formula	space group	system	theory	remark	single-band carrier concentration at 295 K from the absolute value of the mean RH [×10²² cm⁻³]	Hall-effect mobility at 295 K per nm of carrier mean free path [cm² V⁻¹ s⁻¹]
Zn11Y3	Immm	r2SCAN-optimized geometry with lattice parameters a < b < c	r²SCAN + Boltzmann transport with a constant mean free path	this method missed its lab check	3.72	1.05
OsNbTe4	Pmn21	r2SCAN-optimized geometry with lattice parameters a < b < c	HSE06 + Boltzmann transport with a constant mean free path	the same calculation in r2SCAN missed its lab check; without dispersion, so weakly bound layers or chains may lie too far apart; so anisotropic that a polycrystal's value can lie far from the mean	0.230	4.69
Pt2LaB2C	I4/mmm	r²SCAN geometry	HSE06 + Boltzmann transport with a constant mean free path	the same calculation in r2SCAN missed its lab check	2.63	1.82
CaHgSn	P63mc	r2SCAN structure	r²SCAN + Boltzmann transport with a constant mean free path	this method missed its lab check; so anisotropic that a polycrystal's value can lie far from the mean	0.102	6.18
MgAu2Ga	P63/mmc	r2SCAN structure	HSE06 + Boltzmann transport with a constant mean free path	the same calculation in r2SCAN missed its lab check; so anisotropic that a polycrystal's value can lie far from the mean	2.20	2.03
AlPtZr	P-62c	r²SCAN geometry	r²SCAN with spin–orbit coupling + Boltzmann transport with a constant mean free path	the same calculation in r2SCAN missed its lab check; so anisotropic that a polycrystal's value can lie far from the mean	0.870	2.03
Zr3O	R32	r²SCAN geometry	PBEsol + Boltzmann transport with a constant mean free path	the same calculation in r2SCAN missed its lab check; so anisotropic that a polycrystal's value can lie far from the mean	8.05	0.208
SnP3	R-3m	r²SCAN geometry	PBEsol + Boltzmann transport with a constant mean free path	the same calculation in r2SCAN missed its lab check	2.66	0.883